Simulation summary

Compound	Symmetry	Theory	Remark	Net moment [μB/atom]
CaCuVO4(OH)	P212121	DFT (r2SCAN)	the magnetic order is undecided	0.11